Computed values

Ga3AlPAs3 in Pmm2, +0.75% uniaxial strain along [010] / GFN1-xTB (tight binding) / energy difference ΔE with respect to the unstrained lattice 0.235 meV atom⁻¹ / uniaxial stress (tension positive) 0.410 GPa
TiRh7 in Fm-3m, +1% biaxial strain in the (001) plane / PET-MAD-S 1.6 (machine-learned potential) / energy difference ΔE with respect to the unstrained lattice 2.970 meV atom⁻¹ / direction-averaged in-plane stress σip (positive for tension) 3.442 GPa
B2AsSb in R3m, +1.5% uniaxial strain along [1-100] / PET-MAD-S 1.6 (machine-learned potential) / energy difference ΔE with respect to the unstrained lattice 2.217 meV atom⁻¹ / uniaxial stress (tension positive) 3.182 GPa
GaAl2N3 in P-3m1, +1% uniaxial strain along [11-20] / DFT (LDA) / energy difference ΔE with respect to the unstrained lattice 1.306 meV atom⁻¹ / uniaxial stress (tension positive) 5.012 GPa
MgCd3Hg2S6 in P3m1, -0.8% uniaxial strain along [11-20] / DFT-PBEsol / energy difference ΔE with respect to the unstrained lattice 0.237 meV atom⁻¹ / uniaxial stress (tension positive) -0.385 GPa
Au3Cu in I4/mmm, -1.2% biaxial strain in the (100) plane / EAM (force field) / energy difference ΔE with respect to the unstrained lattice 0.768 meV atom⁻¹ / direction-averaged in-plane stress σip (positive for tension) -0.711 GPa
Cs2BaCaZnSe4 in Cm, +1% biaxial strain in the (010) plane / PET-OMAD-S (machine-learned potential) / energy difference ΔE with respect to the unstrained lattice 0.603 meV atom⁻¹ / direction-averaged in-plane stress σip (positive for tension) 0.267 GPa
lanthanum niobate (LaNbO4) in I41/a, +1.6% biaxial strain in the (001) plane, other dimensions held / DFT-r2SCAN / energy difference ΔE with respect to the unstrained lattice 6.832 meV atom⁻¹ / direction-averaged in-plane stress σip (positive for tension) 4.622 GPa